According to DFT (PBEsol), rhombohedral Ti2SnN in R3m has a wavenumber of the lowest-lying optical phonon at the Brillouin zone centre (negative if imaginary) of 102.0 cm⁻¹.